Computed values

2-atom Zn cluster on the β-Si₃N₄(101̄0) surface terminated by 4.5 NH₂ and 4.5 NH per nm², unreacted with the surface | r2SCAN+rVV10 (remark: this method missed its lab check) | ΔE(upright or heaped − flat-lying): 0.16 eV
Sn3 supported on trimethylsilylated α-cristobalite SiO₂(101) with OSiMe3 and OH surface densities of 2.4 and 2.4 nm⁻², respectively, unreacted with the surface | r2SCAN+rVV10 (remark: this method missed its lab check; may include a change of the surface itself; an atom lies within the surface; the flat form isn't level) | ΔE(upright or heaped − flat-lying): -0.07 eV